Simulation summary

optB88-vdW//rev-vdW-DF2 predicts that dissociation of adsorbed Si2H6 into 2 SiH3* on Co/Si-terminated CoSi(100) precovered with 3.4 CO nm⁻² (cell cross-section 1.17 nm^2) (remark: the same calculation in rev-vdW-DF2 missed its lab check on clean surfaces' barriers; the clean surface's value is doubtful) has a ΔETS relative to the clean surface (gas-phase reference for both) of -0.07 eV.

r2SCAN ΔSCF on r2SCAN+rVV10 geometries gives a Cl atom (in Cl4W; bonded to W) of the adsorbed product of the step WCl5 → WCl4* + Cl* on bare (111)-oriented rhodium surface (adsorbate coverage of 1.01 per nm²) (remark: not checked against measurements; the product may have lower forms) a ΔBE(Cl 2p3/2) vs. Cl bonded to H in HCl(g) (adsorbate-free surface work function Φ added) of -4.03 eV, a Cl 2p3/2 BE shift, initial-state part (adsorbate-free surface WF added, reference: Cl bonded to H in gas-phase HCl) of 0.03 eV and a Cl 2p3/2 BE shift due to final-state effects, referenced to Cl bound to H in HCl vapor (WF of the adsorbate-free surface added to the BE) of -4.06 eV.

LAK on r2SCAN geometries predicts that a Zn atom (bonded to 4 O; to 5 O without the defect; 3.32 Å from the defect) at an O vacancy holding two H (charge 0; as two H on metals; the missing O was bonded to 2 In and 2 Zn; nearest metals Zn at 1.9 Å, In at 2.2 Å, In at 2.5 Å, Zn at 2.7 Å and Zn at 3.6 Å) in a-InZnO (In:Zn = 1:5) (remark: such values missed their lab check; a learned potential made the glass) has a ⁶⁷Zn quadrupolar coupling constant C_Q of 26.6 MHz.

r2SCAN-D4/SMD//B3LYP-D4 predicts that the attack of H3PO4(aq) that breaks the Si–N bond of SiF3-NHSi(NH2)3 (a cluster representing silicon nitride) (3 additional explicit water molecules, 1 M etchant, associative mechanism) (remark: this method missed its lab check) has a product-complex free energy at 25 °C, referenced to the free reactants of -68.8 kJ/mol.

TASK on r2SCAN geometries predicts that MgZnO2(Pmc21):Nb_Zn 6.25%, 1.3×10²¹ cm⁻³ (atomically ordered alloy, neutral dopants on a regular lattice, r2SCAN cell of the dopant-free crystal, SOC off) (remark: not checked against measurements) has a theoretical average majority-spin in-gap impurity band energy relative to the VBM of 3.27 eV, a theoretical lower edge of the majority-spin in-gap impurity band relative to the VBM of 3.27 eV, a theoretical energy above Ev of the top of the majority-spin impurity band in the band gap of 3.28 eV, an occupied fraction of the impurity-derived majority-spin gap states of 100 %, an in-gap IB weight on Nb (majority spin, ↑) of 81 % and a contribution of the atoms neighboring Nb to the majority-spin in-gap impurity band of 15 %.

ωB97M-V/SMD//B3LYP-D4 gives the H3O⁺-promoted hydrolysis of the Si–N bond of the Si3N4 model cluster SiF3-NHSiH3 in water (2 additional explicit water molecules, 1 M etchant, associative mechanism) (remark: this method missed its lab check; ωB97M-V's Si-N barriers are far below those from measured etch rates) a Δ‡G at 25 °C (greatest increase from the reactants or any preceding local minimum) of 53.5 kJ/mol, a per-bond log10 TST rate (rate in s⁻¹) for 1 M etchant at T = 25 °C of 3.4 and a decimal logarithm of the second-order Eyring rate coefficient per bond in dm³ mol⁻¹ s⁻¹ at 25 °C and infinite dilution of 3.4.

r2SCAN+rVV10 gives initially clean Ag(111) after adsorption of 1.2 O atoms per nm² (0.86 nm^2 surface supercell) a mean QTAIM charge of added oxygen bonded to 3 neighbouring Ag in an fcc hollow of -0.94 e and a mean bonded O–Ag interatomic distance for added oxygen occupying an fcc hollow and attached to 3 Ag of 2.118 angstrom.

r2SCAN+rVV10 gives the etch step (*Si)(*SiH)2Si(CH3) + HCl(g) → (*Si)(*SiH)SiCl(CH3) + *SiH2 (HCl breaking the Si-Si chain bond) on Si(110) with a single hydrogen atom chemisorbed on each first-layer silicon atom (supercell cross-section 1.25 nm²) a new Si-Cl bond length in the product of 2.22 angstrom and a new Si-H bond length in the product of 1.55 angstrom.